{"compound": "gas-phase dissociative ionization e⁻ + Co(CO)(NO)(NCMe) → Co(CO)(NCMe) + NO⁺ + 2 e⁻", "system": "NCMe: acetonitrile", "method": "ωB97M-V//ωB97X-D3(BJ)", "remark": "not checked against measurements; the double hybrid and the other functionals disagree; spin-contaminated", "0 K thermochemical threshold energy [eV]": 10.83}